Simulation summary

- ZrTa2NbN4 (P-6m2), (11-20) surface, 7.5 Å film: HISS (remark: doubtful: it includes the strain energy of another functional's geometry) γ_surf 2.80 J/m²
- monoclinic Pt₂MgGa₂ (Cm): SG4 (remark: doubtful: it includes the strain energy of another functional's geometry) ΔE_mix vs. P3̄m1 Pt₂Mg₃ and P3̄m1 Pt₂Ga₃ -55.62 meV atom⁻¹
- hexagonal Sc₂InN (101̄0) surface (P6₃/mmc), thickness t = 8.4 Å: LDA density of states within about 0.2 eV of the Fermi energy 0.867 states/eV per atom
- monoclinic Ag₂Cu₂TeO₆ (010) surface (C2/m), thickness t = 8.8 Å: PBEsol (remark: not the ground state) net magnetization 0.18 Bohr magnetons per atom